Computed values

Task: estimate the DFT-r2SCAN result for orthorhombic Ca5MgCu2 [Immm, #71].
Answer: bulk modulus B 25 GPa

Q: What does DFT-HSE06 give for tetragonal InVI2F [P4/mmm, #123]?
A: The largest unsigned sphere-projected magnetic moment among vanadium sites is 2.20 μB.

Q: What does DFT-r2SCAN give for hexagonal Mg6PdGa2 [P-62m, #189]?
A: The calculated E_g is 0.00 eV.

Q: What does DFT-r2SCAN give for tetragonal V2AuAl [I4/mmm, #139]?
A: The Fermi-level density of states is 0.49 per eV per atom.

Q: What does DFT-r2SCAN give for CaPd2Al [P63/mmc]?
A: The unscreened Drude plasma energy is 6.25 eV, the minimum Drude plasma frequency over polarization directions is 5.20 eV, the lowest volume plasmon energy E_p is 10.66 eV, the −ε_1/ε_2 at 633 nm is 1.4, the solar absorptivity of the opaque material is 29 % and the visible light transmittance of a 10 nm film is 54 %.

Q: What does r2SCAN shifted to the HSE06 gap + spin-orbit coupling give for orthorhombic Ba2HgSb2 [Cmc2_1, #36]?
A: The long-wavelength limit of the optical refractive index n_∞ is 3.65, the ion-clamped dielectric constant is 13.3, the index of refraction n for 589 nm light is 4.24, the zero-frequency electronic birefringence Δn(0) is 0.328, the optical anisotropy Δn (589 nm) is 0.505 and the E_onset (direct absorption, α = 1/μm) is 0.56 eV.

Q: What does DFT-r2SCAN give for monoclinic Ba2Pd6InBi [C2/m, #12]?
A: The Ba 5d contribution to N(E_F) in states per eV per Ba atom is 0.25, the Pd 4d contribution to N(E_F) in states per eV per Pd atom is 0.33, the In 5s contribution to N(E_F) in states per eV per In atom is 0.021, the In 5p contribution to N(E_F) in states per eV per In atom is 0.52, the Bi 6s contribution to N(E_F) in states per eV per Bi atom is 0.054 and the Bi 6p contribution to N(E_F) in states per eV per Bi atom is 0.99.

Task: estimate the DFT-r2SCAN result for Fr2AmB2O7 [C2/c].
Answer: hull distance 0.0 meV per atom, mass per unit volume 6.35 g/cm3 and formation enthalpy with spin-orbit coupling -2.430 eV/atom